Calculated properties

PET-OMAD-S (machine-learned potential) predicts that orthorhombic ordered Ga0.625Al0.375Sb in Amm2, No. 38 has a formation enthalpy of -0.12 eV per atom.

hybrid DFT (HSE06) predicts that tetragonal Cu3Ti in P4/mmm, No. 123 (remark: doubtful: it includes the strain energy of another functional's geometry) has a formation enthalpy of 0.06 eV per atom.

rSCAN gives V2MoSi2 in P4/mbm a formation enthalpy of -0.45 eV per atom.

r2SCAN+D3(BJ) gives monoclinic Sn2TiZrS2Se6 in Cm, No. 8 a formation enthalpy of -0.99 eV per atom.

DFT (PBEsol) predicts that triclinic ZnMgSi2Sb3P in P1, No. 1 has a formation enthalpy of -0.04 eV per atom.

DFT (PBEsol) gives LaIrGe in P63/mmc a formation enthalpy of -0.80 eV per atom.

r2SCAN+SOC gives orthorhombic Ag2CsF3 in Immm, No. 71 a formation enthalpy of -1.72 eV per atom.

hybrid DFT (HSE06) predicts that orthorhombic Sn2Ge3SeTe4 in Imm2, No. 44 has a formation enthalpy of -0.13 eV per atom.